DFT results

According to PBEsol on r²SCAN geometries, Cu diffusion via vacancies in RuAl (ruthenium aluminide) in Pm-3m, no. 221 (on Al's site, paired with a vacancy of Al, rich limits set by the pure elements or spontaneous vacancies, ignoring other compounds) (remark: the same calculation in r2SCAN missed its lab check; a structure wasn't relaxed in its final electronic state; an upper bound; the vacancy wasn't relaxed in its final electronic state; diffusion in real samples may be far faster) has an activation energy for diffusion including vacancy formation in the ruthenium-rich limit of 5.64 eV and an activation energy for diffusion including vacancy formation in the aluminum-rich limit of 6.89 eV.